Computed values

- HfSnO4 (P-4m2): SCAN calculated band gap Eg 2.58 eV
- AlGa₅Sb₆ (Cm), +1.8% shear strain between [010] and [100]: DFT-PBEsol mean nearest-neighbor separation 2.646 angstrom, shortest center-to-vertex distance in the Al coordination polyhedron 2.657 angstrom, longest Al–neighbour distance in the first coordination sphere 2.668 angstrom
- WMo6 (R-3): DFT-PBE average DOS within approximately ±0.2 eV of the Fermi level 0.611 states/eV per atom
- CaNa₂O₄Sn (C2/m), -0.8% biaxial strain in the (010) plane: DFT-PBEsol calculated band gap Eg 2.15 eV
- AlMn₂P₂ (Cmmm): DFT-PBE mass density 4.196 g/cc, mean nearest-neighbor separation 2.414 angstrom, length of lattice vector a 3.784 angstrom, lattice parameter b 15.35 angstrom, unit-cell edge length c 2.709 angstrom, average nearest-neighbor distance at the 2-coordinate P site 2.381 angstrom
- GaS (gallium(II) sulfide), two-dimensional (2D) nanosheet: DFT-r2SCAN (remark: without LO-TO splitting) highest phonon wavenumber at q = 0 (without LO–TO splitting) 364 cm^-1
- CsI (Fm-3m): DFT-PBEsol static k value 5.5; vs experimental value: CsI (Pm-3m): static permittivity = 6.6 (300 K)
- Ge₅Si (P3m1): DFT-PBE lowest zone-center optical phonon frequency (negative if imaginary) 56.72 cm^-1
- C₄HfMgOs₂ (P4mm): PET-OMat-S (machine-learned potential) C44 30.53 GPa
- ordered Cd₀.₇₅Zn₀.₂₅Se (P3m1), +1.5% uniaxial strain along [11-20]: DFT-PBEsol length of lattice vector a 4.200 angstrom, unit-cell edge length c 13.82 angstrom, mass density 5.590 g/cc, mean nearest-neighbor separation 2.558 angstrom, shortest center-to-vertex distance in the Cd coordination polyhedron 2.609 angstrom, longest Cd–neighbour distance in the first coordination sphere 2.632 angstrom
- Mn3Co2Al3 (P-6m2): DFT-PBE mass density 5.562 g/cc, mean nearest-neighbor separation 2.407 angstrom, length of lattice vector a 4.082 angstrom, unit-cell edge length c 7.521 angstrom, average nearest-neighbor distance at the 11-coordinate Co site 2.559 angstrom
- cubic indium germanate, at 4.5 GPa: DFT-PBEsol static k value 18.0
- AlB2N2P (Imm2), -2.4% biaxial strain in the (001) plane: SevenNet-l3i5 (machine-learned potential) (remark: doubtful: it relaxed to a cell whose proportions differ from the given one's by over 8%) average volume per atom 13.2 Å³/atom
- VSiC2 (Pm): PET-OMat-S (machine-learned potential) (remark: without LO-TO splitting) highest phonon wavenumber at q = 0 (without LO–TO splitting) 944 cm^-1
- Ge₃Si₂Sn (Imm2), +0.5% uniaxial strain along [001]: DFT-r2SCAN (remark: without LO-TO splitting) highest phonon wavenumber at q = 0 (without LO–TO splitting) 404 cm^-1
- InGaPSb (Pmm2): SevenNet-0 (machine-learned potential) average volume per atom 28.0 Å³/atom